Simulation summary

diamond cubic Si (Fd-3m), interstitial Zr, charge +2, spin 1, about C3v symmetry, nucleus: Si with 4 Si at 2.34 to 2.46 Å and 1 Zr at 2.85 Å, 2.85 Å from the atom with the most spin, mean of 3 alike by HSE → Voronoi spin population of the atom 0.123 electrons, net s-electron spin within the atom's projector augmented-wave sphere 0.002 electrons, p-orbital spin population in the atom's PAW sphere 0.040 electrons
quartz (SiO2) (P3221), phosphorus–carbon defect pair (P_{Si}–C_{O}), charge 0, spin 1/2, about C1 symmetry, nucleus: C with 1 P at 1.64 Å and 1 Si at 1.77 Å, part of the defect and with the most spin by PBEsol on HSE06 geometries → isotropic ¹³C hyperfine coupling constant 49.3 MHz, dipolar part of the ¹³C hyperfine interaction, (A∥ − A_iso)/2 62.6 MHz, Voronoi spin population of the atom 0.752 electrons
V_O + N near the interface of a-HfO2 on a-In3GaZn2O8, 2.9 Å deep in a-In3GaZn2O8, measured from interface 1 by r²SCAN (remark: one site in one model; the glass itself may hold the carrier; includes a wider rearrangement of the stack; the same calculation in HSE06 missed its lab check) → +3/+2 CTL referenced to the VBM of amorphous In3GaZn2O8 0.54 eV
amorphous WO3 with 4.1 OH per nm² (a model of tungsten's native oxide), reaction O-H* + MoO2Cl2 → O-MoO2Cl* + HCl at a full inhibitor layer of acetic acid (bound by AcOH + OH* → C2H3O2* + H2O; 3.4 per nm²), less one molecule per cell,, 1.46 nm² cell, gas at 10 Pa by transition-state theory on r2SCAN+rVV10 (remark: not checked against measurements; one patch of a glass that a learned potential made; with estimated vibrations) → Arrhenius activation energy for reaction from the adsorbed state (400 °C) 0.83 eV, log10 of the prefactor of the reaction from the adsorbed state in s⁻¹ at 400 °C 13.2, lg(k/s⁻¹) for the reaction starting from the adsorbed state, 400 °C 7.0, log10(k_−1/s⁻¹) for the reverse step at 400 °C 11.1, decadic logarithm of the reaction probability per incident molecule at 400 °C -4.6
bare Ru(0001), reaction [C4H9S]* + Ru(EtCp)(dmpd) → dmpd* + [C4H9S]Ru(EtCp) (Ru(EtCp)(dmpd) = (2,4-dimethylpentadienyl)(ethylcyclopentadienyl)ruthenium) at a full inhibitor layer of butanethiol (bound by BuSH → C4H9S* + ½ H2; 5.7 per nm²), less one molecule per cell,, 1.57 nm² cell by r2SCAN+rVV10 (remark: not checked against measurements; the separated products may be too high) → ΔE, separated reactants → separated products 3.44 eV
clean Mo(110), surface Mo atom (bonded to H and 10 Mo; level with the adsorbate-free surface's top heavy atom; one of 2 alike) beside the adsorbed product of the step Me* → CH2* + H* (earlier: Me is adsorbed alone), adsorbed at an areal density of 0.89/nm² by r2SCAN ΔSCF on r2SCAN+rVV10 geometries (remark: the product may have lower forms) → molybdenum 3d5/2 electron binding energy below the Fermi level after calibration against a single experimental peak 227.74 eV, ΔEB(Mo 3d5/2) relative to the substrate line -0.15 eV, initial-state contribution to the substrate-referenced molybdenum 3d5/2 binding-energy shift -0.06 eV, final-state contribution to the Mo 3d5/2 core-level shift relative to the substrate peak -0.09 eV
H2S adsorbed on bare β-Si3N4(10-10), coverage 0.76 per nm², intact by r2SCAN+rVV10 (remark: not checked against measurements) → adsorption energy, defined as E(adsorbate/surface) − E(surface) − E(free adsorbate) -1.16 eV
amorphous ternary oxide containing indium and zinc in a mole ratio of 5 to 1, In atom (bonded to 4 O and 1 H; to 5 O without the defect; 2.16 Å from the defect) at an O vacancy holding one H (charge +1; as H on metal; the missing O was bonded to 3 In; nearest metals In at 2.1 Å, In at 2.3 Å, In at 2.5 Å, In at 3.1 Å and In at 3.2 Å) by r²SCAN (remark: not checked against measurements; a learned potential made the glass; without the cell's charged background, about 0.2 eV higher per unit of positive charge; with the core hole its sign may differ) → In 1s BE shift (initial state only) vs. mean In BE of the defect-free film 0.44 eV, In 1s BE shift (initial state only, same atom, defective minus pristine) 0.53 eV
orthorhombic YRhSi (Pnma), r2SCAN-optimized geometry with lattice parameters b < a < c by r2SCAN with spin–orbit coupling + Boltzmann transport with a constant mean free path (remark: the same calculation in r2SCAN missed its lab check) → apparent carrier concentration from the magnitude of the mean Hall coefficient at 295 K 16.3 ×10²² cm⁻³, Hall mobility at 295 K divided by the mean free path in nm 0.170 cm² V⁻¹ s⁻¹
clean amorphous InGaZnO4, Cl atom (bonded to Ga of the surface) of reacted Si2Cl6 (split into Cl5Si2 (on O and Zn) and Cl (on Ga)), adsorbed at an areal density of 0.86/nm² by r2SCAN on r2SCAN+rVV10 geometries (remark: one small patch, and a learned potential made the glass; other products may be lower) → atoms-in-molecules (AIM) charge on Cl in the ground state -0.58 e, Bader atomic charge q(Cl) in the core-hole final state, hole charge counted 0.12 e, Bader electrons gained by the adsorbate upon core-hole creation (overestimates the charge transfer) 0.26
shorted FeCAP made of (001)-oriented Pca21 Hf0.5Zr0.5O2 and W(110) electrodes, 8 cation planes thick, ordered alloy, bcc W strained to fit the film, abrupt single-domain model, polarization counted from cubic fluorite, with 1/6 O added for each outermost cation at its top interface, polarized toward the top interface, planes counted from the interface that the polarization points away from by r2SCAN+rVV10 (remark: not checked against measurements) → average cation charge from Bader analysis in cation layer 1 2.45 e, average cation charge from Bader analysis in cation layer 2 2.67 e, average cation charge from Bader analysis in cation layer 3 2.67 e, average cation charge from Bader analysis in cation layer 4 2.67 e, average cation charge from Bader analysis in cation layer 5 2.67 e, average cation charge from Bader analysis in cation layer 6 2.67 e
In-Ga-Zn oxide (amorphous, 5:1:6 metal atomic ratio), O atom (neighbours Zn at 1.87 Å (which has 3 O), In at 2.11 Å (6 O), In at 2.17 Å (6 O); 3.08 Å from the defect) at an O vacancy (charge +1; the missing O was bonded to 1 In, 1 Ga and 1 Zn; nearest metals Zn at 1.7 Å, Ga at 1.9 Å, In at 2.7 Å, Zn at 3.3 Å and Zn at 3.3 Å) by LAK on r2SCAN geometries (remark: a learned potential made the glass; it may ionize in a larger cell; this form is never the stable one in HSE06) → s-channel spin population in the atom's projector augmented-wave sphere 0.005 electrons, p-orbital spin population in the atom's PAW sphere 0.052 electrons
orthorhombic YRuSi (Pnma), r2SCAN-optimized geometry with lattice parameters b < a < c by r²SCAN → Sharvin conductance per unit area through the (111) plane 0.496 ×10¹⁵ S/m²
gaseous AsCl2(OiPr) by PBE0-D3(BJ) → As-L bond length (L bound through Cl) 2.196 Å, As-L bond length (L bound through O) 1.736 Å, intrinsic atomic orbital (IAO) charge of the central As atom 0.98 e, atoms-in-molecules (AIM) charge of the central As atom 1.56 e
gas-phase ion-pair formation e⁻ + MoO2Cl(OiPr) → MoOCl(OiPr)⁺ + O⁻ + e⁻ by PBE0-D3(BJ)//ωB97X-D3(BJ) (remark: not checked against measurements) → thermodynamic energy threshold E_thr at 0 K 12.73 eV
the product complex of the gas-phase silylation InCl3 + SiH4 → In(SiH3)Cl2 + HCl, singlet by ωB97M-V//ωB97X-D3(BJ) (remark: not checked against measurements) → H − H(separated reactants) at 298 K 25.5 kJ mol⁻¹